DFT results

## gas-phase oxidative addition Ir(MeCp) + CH3OH → IrH(CH3O)(MeCp)
transition-state theory with Eckart tunneling on PW6B95-D3(BJ)//ωB97X-D3(BJ) results
remark: the same calculation in ωB97M-V missed its lab check on rates; needs a change of spin, so may be far slower; overstated, as the saddle lies below the reactants; may be far slower at low pressure; strong spin-orbit coupling is left out
log10 of the singlet-channel high-pressure limiting rate coefficient in cm³ molecule⁻¹ s⁻¹ at 100 °C: -9.4
log10 of the singlet-channel high-pressure limiting rate coefficient in cm³ molecule⁻¹ s⁻¹ at 200 °C: -9.4
log10 of the singlet-channel high-pressure limiting rate coefficient in cm³ molecule⁻¹ s⁻¹ at 300 °C: -9.7
log10 of the singlet-channel high-pressure limiting rate coefficient in cm³ molecule⁻¹ s⁻¹ at 400 °C: -10.3